Simulation summary

PbSrGe₂O₆ [Fm3̄m] by DFT-r2SCAN => unit-cell parameter a 7.656 Å, calculated density 7.936 g cm⁻³, mean nearest-neighbour distance 2.072 Å
NbTaO₅ [Pm], +1.6% biaxial strain in the (001) plane by TPSS => calculated VBM–CBM gap 1.7 eV
BiSn₂AsSe₂S₃ [Cm] by SG4 => mean atomic volume 25 Å3/atom
ordered PbS₀.₅Se₀.₅, 2D form, -0.8% biaxial strain in its plane by DFT-PBEsol (remark: doubtful) => hole eff. mass (directional harmonic avg.) 0.144 m0